Relaxed structures from a DFT study of the aqueous cleavage of the Si-C bond of Si(OH)3-CH3 (a cluster model of a low-k organosilicate) by water; 1 further explicit water

They can include metastable forms and fragments. Learned potentials proposed many of the starting structures.

The reactants' complex (1 C, 10 H, 5 O and 1 Si atoms, singlet), relaxed in B3LYP-D4 in a continuum of water:
17
pbc="F F F"
O 1.045 0.356 1.153
Si -0.359 -0.469 0.916
O -1.613 0.608 0.744
O -0.351 -1.327 -0.485
C -0.601 -1.623 2.333
O 1.752 1.801 -1.048
O 0.126 0.247 -2.706
H 1.346 0.94 0.41
H -1.686 1.322 1.395
H -0.21 -0.828 -1.323
H -1.543 -2.183 2.223
H -0.642 -1.066 3.282
H 0.227 -2.347 2.398
H 1.195 1.345 -1.72
H 1.434 2.717 -1.038
H -0.67 0.675 -3.059
H 0.549 -0.17 -3.474

The products' complex (1 C, 10 H, 5 O and 1 Si atoms, singlet), relaxed in B3LYP-D4 in a continuum of water:
17
pbc="F F F"
O 0.455 -1.593 -1.661
Si -0.942 -1.02 -1.024
O -2.044 -1.861 -1.897
O -1.081 0.607 -1.193
C 2.207 0.956 0.407
O -0.852 0.612 2.4
O -1.115 -1.323 0.56
H 1.29 -1.245 -1.315
H -2.981 -1.758 -1.673
H -0.933 0.999 -2.067
H 3.2 1.193 0.815
H 1.516 1.787 0.612
H 2.282 0.808 -0.68
H -0.159 1.237 2.132
H -1.652 1.154 2.483
H 1.826 0.038 0.877
H -1.016 -0.59 1.225

An intermediate (1 C, 10 H, 5 O and 1 Si atoms, singlet), relaxed in B3LYP-D4 in a continuum of water:
17
pbc="F F F"
O 1.949 0.148 0.346
Si 1.53 0.616 -1.119
O 0.131 1.382 -1.236
O 2.431 0.408 -2.338
C -0.224 -2.13 -1.161
O 0.362 0.445 2.368
O -1.551 1.668 0.796
H 1.332 0.25 1.149
H -0.497 1.499 -0.464
H -1.779 2.588 1.006
H -0.682 -1.568 -0.334
H -0.232 -1.521 -2.078
H 0.807 -2.407 -0.899
H -0.43 0.853 1.949
H -0.806 -3.045 -1.345
H 0.059 -0.408 2.716
H -2.4 1.22 0.646
